Simulation summary

Q: What does RPBE//r2SCAN+rVV10 give for the reaction H(g) → H(surface) on β-Si3N4(10-10) slab, initially unpassivated, carrying adsorbed hydrogen at an areal density of 6.0 atoms/nm² (in-plane supercell area: 1.32 nm2) (remark: not checked against measurements; a rebuilt layer, which a real surface needn't reach)?
A: The mean reaction energy (from zero up to this coverage) is -3.74 eV.

Q: What does RPA@PBEsol//r2SCAN+rVV10 give for the reaction H(surface) + HI(g) → I(surface) + H2(g) on 4H-SiC(0001) with a full H monolayer on the surface Si atoms, after 9.2 nm⁻² of the H have been replaced by I (in-plane supercell area: 0.98 nm2) (remark: r2SCAN+rVV10 missed its lab check on metals; a rebuilt layer, which a real surface needn't reach; on the hexagonally stacked one of this polytype's two terraces)?
A: The mean reaction energy (from zero up to this coverage) is 0.25 eV.

Q: What does HSE06//r2SCAN+rVV10 give for the reaction Cl(g) → Cl(surface) on initially clean Si(111)-(2×2) adatom–rest-atom surface after adsorption of 11.7 Cl atoms per nm² (in-plane supercell area: 1.53 nm2) (remark: r2SCAN+rVV10 missed its lab check on metals; a rebuilt layer, which a real surface needn't reach)?
A: The mean reaction energy (from zero up to this coverage) is -3.48 eV.